First-principles data

Boltzmann equation in r²SCAN+U run on ErCrTeO6 [P-31c] (remark: without scattering by spins) finished: ratio of the best direction's lattice thermal conductivity to the worst's at 300 K by the Boltzmann equation in r2SCAN+U = 1.19, lattice thermal conductivity in its worst direction at 300 K by the Boltzmann equation in r2SCAN+U = 11.14 W/(m K), mean lattice thermal conductivity in r2SCAN+U at 300 K = 12.54 W/(m K)
DFT (r2SCAN) run on ScNdSb [I4/mmm, No. 139] finished: density = 6.24 g/cm³, energy above competing phases = -51 meV/atom, states at Fermi level = 0.88 per eV per atom
hybrid DFT (HSE06) run on NOCl [P21/m, No. 11] finished: calculated least direct gap = 2.86 eV
Boltzmann equation in the hybrid HSE06, with In's mass set to 24.3 run on InMg2SbN4 [Pmn21, No. 31], temperature: 300, mass of: In, mass: 24.3 finished: mean lattice thermal conductivity at 300 K by the Boltzmann equation in HSE06, with one element's mass changed = 54.08 W/(m K), lattice thermal conductivity in its best direction at 300 K by the Boltzmann equation in HSE06, with one element's mass changed = 59.89 W/(m K), lattice thermal conductivity in its worst direction at 300 K by the Boltzmann equation in HSE06, with one element's mass changed = 45.01 W/(m K), ratio of the best direction's lattice thermal conductivity to the worst's at 300 K by the Boltzmann equation in HSE06, with one element's mass changed = 1.33, mean lattice thermal conductivity with one isotope of each element at 300 K by the Boltzmann equation in HSE06, with one element's mass changed = 56.28 W/(m K), mean width of the phonons, as a share of their frequency, at 300 K by the Boltzmann equation in HSE06, with one element's mass changed = 0.40 %